Computed values

| compound | theory | Ga-O bond distance to the departing ligand in the reactant complex [Å] | total Wiberg-Mayer bond order to the leaving ligand | k_rel (relaxed force constant) of the bond undergoing dissociation [N/m] | total Bader charge of the departing ligand in the reactant complex [e] | electronic bond dissociation energy without fragment relaxation [kJ/mol] |
|---|---|---|---|---|---|---|
| gas-phase reaction GaMe(OMe)2 → GaMe(OMe) + OMe | PBE0-D3(BJ) | 1.781 | 0.81 | 356 | -0.66 | 381 |
| the gas-phase reaction GaCl3(OH2) → GaCl3 + H2O | PBE0-D3(BJ) | 2.079 | 0.32 | 83 | 0.08 | 101 |